Computed values

- Sc2Ni6Si, (0001) film, about 11 Å thick (on the ordered crystal's own axes), with Fe for the outermost Ni: DFT-PBEsol magnetic moment per atom 0.63 μ_B/atom